Calculated properties

crystal	symmetry	case	method	ΔE_sub [eV]
ordered Si0.5Ge0.25Sn0.25	I212121, no. 24	phosphorus replacing silicon (next to 2 Ge and 2 Si), 1 in every 16 substituted	PBEsol	0.3